We ran BEEF-vdW on orthorhombic Co3 Fe1 Mn1 Ni3 (Cccm) and found that its magnetization M is 1.6 μB/atom. When BiTl2FeO6 (P1) (spins parallel) is calculated with HSE06, the magnetization M is 0.5 μB/atom. When orthorhombic Fe3 Mn1 Ni1 Pd3 (Pmm2) is calculated with v2-sregTM, the magnetization M is 1.7 μB/atom. We ran BLYP on tetragonal Al3 Mn1 (P42/mnm) and found that its magnetization M is 0.2 μB/atom. When cubic Mg3 Tm1 (Pm-3m) (at the lattice parameters of TmIn3) is calculated with r2SCAN, the magnetization M is 0.4 μB/atom. In experiments on Au4 V1 (Ni4Mo type, I4/m), the saturation moment per atom is 0.184 μB. When tetragonal Au4 V1 (I4/m) (two-up, one-down spin sequence) is calculated with PBEsol, the magnetization M is 0.1 μB/atom. We ran PBEsol on tetragonal Cl4 Fe1 Pd1 (I-4) (90° spiral magnetic order) and found that its magnetization M is 0.0 μB/atom. When Ag2Cr3TaS8 (R-3m) (spins parallel) is calculated with sX-LDA, the magnetization M is 0.6 μB/atom. When orthorhombic Fe1 Mn1 Pd1 Pt1 (Imm2) is calculated with MS-PBEl, the magnetization M is 0.0 μB/atom. We ran rev-vdW-DF2 on monoclinic Hf1 Se8 V2 Zr1 (P2/m) and found that its magnetization M is 0.2 μB/atom. We ran PBEsol on monoclinic Se2 Te2 V3 (C2/m) (in the ferromagnetic phase) and found that its magnetization M is 0.2 μB/atom. We ran revTPSS on tetragonal Cr1 Ir2 Rh1 (P4/mmm) and found that its magnetization M is 0.3 μB/atom.